DFT results

[DFT (r2SCAN)] amorphous In-Ga-Zn oxide (In:Ga:Zn = 2:3:1), In atom (neighbours O at 2.04, 2.12, 2.12, 2.19 and 2.19 Å; nearest metal Ga at 3.17 Å; 1.83 Å from the defect) at an O vacancy (charge +2; the missing O was bonded to 2 In and 2 Zn; nearest metals In at 1.8 Å, Zn at 2.0 Å, Zn at 2.3 Å, In at 3.0 Å and Ga at 3.3 Å) (remark: not checked against measurements; a learned potential made the glass; without the cell's charged background, about 0.2 eV higher per unit of positive charge; with the core hole its sign may differ): In 1s binding energy shift without final-state effects, relative to the In average in the defect-free film = -0.28 eV, initial-state indium 1s core-electron binding energy minus that of the same atom without the defect = -0.58 eV
[DFT (r2SCAN)] amorphous mixed oxide of indium, gallium and zinc in the atomic proportions 4:1:1, In atom (bonded to 5 O; 3.88 Å from the defect) at an O vacancy holding one H (charge +1; as H on metal; the missing O was bonded to 3 In and 1 Zn; nearest metals In at 2.2 Å, In at 2.3 Å, Zn at 2.5 Å, In at 2.6 Å and Ga at 3.3 Å) (remark: not checked against measurements; a learned potential made the glass; without the cell's charged background, about 0.2 eV higher per unit of positive charge; with the core hole its sign may differ): In 1s binding energy shift without final-state effects, relative to the In average in the defect-free film = 0.10 eV, initial-state indium 1s core-electron binding energy minus that of the same atom without the defect = 0.03 eV
[DFT (r2SCAN)] amorphous In-Zn oxide (In:Zn = 2:1), In atom (bonded to 5 O; 3.84 Å from the defect) at an O vacancy (charge +2; the missing O was bonded to 3 In; nearest metals In at 2.3 Å, In at 2.7 Å, In at 2.8 Å, Zn at 2.9 Å and Zn at 3.0 Å) (remark: not checked against measurements; a learned potential made the glass; includes a lasting rearrangement of the glass; without the cell's charged background, about 0.2 eV higher per unit of positive charge; with the core hole its sign may differ): In 1s binding energy shift without final-state effects, relative to the In average in the defect-free film = 0.24 eV, initial-state indium 1s core-electron binding energy minus that of the same atom without the defect = 0.27 eV
[DFT (r2SCAN)] amorphous mixed oxide of indium, gallium and zinc in the atomic proportions 1:1:2, In atom (bonded to 5 O; to 6 O without the defect; 2.47 Å from the defect) at an O vacancy holding one H (charge +1; as H on metal; the missing O was bonded to 1 In, 1 Ga and 2 Zn; nearest metals Ga at 1.8 Å, Zn at 2.2 Å, In at 2.5 Å, Zn at 2.9 Å and Ga at 3.2 Å) (remark: not checked against measurements; a learned potential made the glass; without the cell's charged background, about 0.2 eV higher per unit of positive charge; with the core hole its sign may differ): In 1s binding energy shift without final-state effects, relative to the In average in the defect-free film = 0.48 eV, initial-state indium 1s core-electron binding energy minus that of the same atom without the defect = 0.52 eV